We ran r²SCAN+rVV10 on the reaction Si-N + H2O → Si-OH + H-N of one molecule with one Si-N bond in amorphous SiOCN with 11% H (modelled as Si40O40N18C10H14) (at one 1.73 Å bond picked as typical, with the attacked Si bonded to 2 O, 1 N and 1 C, and the leaving N to 3 Si at angles of 116° and 118° to the bond) (remark: the glass is a bond-switching model) and found that its ZPE correction to the energy of the unreacted molecule next to the bond (relative to the free gas and bare glass) is 0.07 eV.
We ran r²SCAN+rVV10 on the reaction P=O + H2O → P(OH)-OH of one molecule with one P=O bond in phosphosilicate glass with one P to eight Si (modelled as Si32P4O74) (at one 1.45 Å bond picked for a low transition state and for a low product, with the attacked P bonded to 4 O, and the double bond's O to 1 P) (remark: the glass is a bond-switching model) and found that its ZPE correction to the energy of the unreacted molecule next to the bond (relative to the free gas and bare glass) is 0.12 eV, its zero-point energy (ZPE) contribution to the transition state energy, referenced to the isolated molecule and the empty glass is 0.01 eV and its ZPE correction to ΔE_rxn (relative to the separated gas molecule and glass) is 0.13 eV.